Si2GeO6 (C2) by rigid-ion Morse (force field) -> energy of mixing from SiO2 and GeO2 in the P3221 structure 7.774 meV/atom